First-principles data

Task: estimate the r2SCAN+rVV10//rev-vdW-DF2 result for the reaction Ni(iPr-dad)* → Ni* + iPr-dad* on Ni-terminated δ-Ni2Si(100) (axes b < a < c) (iPr-dad: 1,4-diisopropyl-1,4-diazabutadiene) (remark: this method puts whole depositions too far uphill).
Answer: ΔE_rxn (species adsorbed separately) 0.15 eV

Task: estimate the rev-vdW-DF2 result for N adlayer on the Si-terminated Mo₅Si₃(110) surface (lateral cell area: 1.01 nm²) (remark: not checked against measurements).
Answer: E_f per adsorbate at 1.0 nm⁻² (average, referenced to N₂(g)) -0.98 eV

Q: What does GGA-PBEsol give for wurtzite Al0.75Sc0.25N with Y on 8.33% of the cation sites ((0001) film at -3% biaxial strain, one quasi-random Al32Sc12Y4N48 cell, lowest unconstrained path found for polarization reversal in 48 formula units) (remark: not checked against measurements)?
A: The activation barrier for ferroelectric switching is 66.1 meV per formula unit.

Q: What does rev-vdW-DF2//r2SCAN+rVV10 give for the reaction Ru(dmbd)(CO)2* + H2 → Ru(dmbd)(CO)(H2)* + CO (with the co-reactant's H-H bond parted) on amorphous Si3N4 with 4.3 NH2 and 4.3 NH per nm², carrying the product of Ru(dmbd)(CO)3 → Ru(dmbd)(CO)2* + CO (slab cell with a surface area of 1.16 nm²) (remark: not checked against measurements; its edge-sharing tetrahedra may be unusually reactive; one patch of a glass that a learned potential made; the ligand could probably leave far faster unaided; the slab has a lower form)?
A: The ΔE‡ (from the adsorbed state) is 2.02 eV and the energy of the transition state with respect to the separated reactants is 1.94 eV.